Simulation summary

compound & symmetry & theory & remark & electron effective mass [m_e] \\
\hline
CsNaLi$_2$Sn$_2$S$_4$ & Cm, monoclinic & PBEsol & - & 0.45 \\
Na$_3$Ba$_2$CaP$_2$Bi & Amm2, orthorhombic & r2SCAN+D4 & - & 0.41 \\
MgHg2Zn2Se5 & I-4m2 & r²SCAN & - & 0.09 \\
PoTeCl$_2$ & C2/m, monoclinic & HSE06+D3(BJ) & - & 0.21 \\
Ba$_4$BiTe$_2$Br & I4/mmm, tetragonal & r2SCAN+D4 & doubtful & 0.37 \\
BaAg$_2$SiSTe$_3$ & Cm, monoclinic & BEEF-vdW & - & 0.16 \\
NaCaAsO$_4$ & I$\bar{4}$, tetragonal & r²SCAN & - & 0.52 \\
MgZn$_3$Ge$_2$O$_8$ & R$\bar{3}$m, rhombohedral & HLE16 & - & 0.33 \\
half-Heusler HfRhAs & F$\bar{4}$3m, cubic & PBEsol & doubtful: two programs disagree under PBEsol & 0.16 \\
Cd4MgSe2Te3 & Imm2 & r²SCAN & - & 0.12 \\
CuCdAlS3 & Cm & TASK & - & 0.27 \\
BaSO4 & I41/amd & PBEsol & - & 0.52 \\
Fr$_2$ScInI$_6$ & Fm$\bar{3}$m, cubic & PBEsol & doubtful & 0.93 \\
SrSbO$_3$ & R$\bar{3}$, rhombohedral & BEEF-vdW & - & 0.38 \\
Ga$_3$BP$_4$ & Amm2, orthorhombic & WC & doubtful & 0.40 \\
NaAuICl & R3m, rhombohedral & PBEsol & - & 0.45 \\
LaAl2LuO6 & P3m1 & r²SCAN & - & 0.40 \\
Sc$_2$SiGeS$_6$ & R3, rhombohedral & r2SCAN+D3(BJ) & - & 1.19 \\
NaLiTe & F$\bar{4}$3m, cubic & r²SCAN & - & 0.26 \\
AgCaAsS$_4$ & I$\bar{4}$, tetragonal & PBEsol & - & 0.31 \\
AlScIn$_2$N$_4$ & C2/m, monoclinic & r²SCAN & - & 0.21 \\
NaAsS$_2$ & Cc, monoclinic & TASK & - & 0.63 \\
Ag2BeGeSe4 & I-4 & HSE06 & - & 0.16 \\
S1 Se1 Te2 Zn4 & Cm & LDA & - & 0.09 \\